formula	space group	case	functional	remark	result	expt.
rhombohedral Ge1 S1 Sn1 Te1	#160	-	r2SCAN meta-GGA	doubtful	hole effective mass (harmonic mean over directions) 0.309 m₀	-
TiPt2Ga	P63/mmc	-	r2SCAN+SOC	-	volume per atom 16.0 Å3/atom	-
orthorhombic Bi2 Ca1	#63	-	HSE06 hybrid DFT	-	calculated bandgap energy 0.00 eV	band gap 0 eV (a metal, no gap)
cubic As1 Ru1 Ta1	#216	-	TASK	-	me* 0.32 m₀	-
orthorhombic Al1 Fe2 Zr2	#71	+1.5% [100] uniaxial strain	EAM (force field)	-	minimum optical phonon frequency ω_min at the Γ point (imaginary modes negative) 65.64 cm⁻¹	-
SrPtO3	Cmcm	-	HSE06 hybrid DFT	without LO-TO splitting	highest optical phonon frequency at Γ 681 cm⁻¹	-
CrNi2	P63/mmc	-	GGA-PBEsol	-	D(E) averaged from about 0.2 eV below to about 0.2 eV above EF 1.630 states/eV per atom	-
rhombohedral ordered AlP0.6As0.4	#160	biaxially strained by +2.4% in the (0001) plane	SCAN0	-	calculated minimum direct energy gap 3.668 eV	-
monoclinic cadmium diphosphate	#12	-	r2SCAN meta-GGA	-	average of the 6 shortest interatomic distances from the Cd site 2.299 angstrom	-
orthorhombic Ga4 Hf1 Pt2 Zr1	#38	under 4 GPa	r2SCAN meta-GGA	without LO-TO splitting	highest optical phonon frequency at Γ 260 cm⁻¹	-
rhombohedral Cr1 F6 Y1	#148	biaxially strained by -3% in the (0001) plane	r2SCAN meta-GGA	-	volume per atom 15.8 Å3/atom	-
tetragonal Ga2 Ge2 La1	#139	-	GGA-PBEsol	-	D(E) averaged from about 0.2 eV below to about 0.2 eV above EF 0.368 states/eV per atom; elastic modulus C11 110.3 GPa; elastic modulus C12 74.88 GPa; elastic modulus C13 35.38 GPa; elastic modulus C33 158.2 GPa; elastic modulus C44 28.49 GPa	-